Within DFT (PBEsol), Nb2S5 (space group Pmmn) (remark: without LO-TO splitting) is found to have a highest-frequency Γ mode without LO–TO splitting of 542 cm^-1. Within DFT (PBEsol), alpha-lithium metaborate ([001] axis strained uniaxially by -1.5%) (remark: without LO-TO splitting) is found to have a highest-frequency Γ mode without LO–TO splitting of 1462 cm^-1.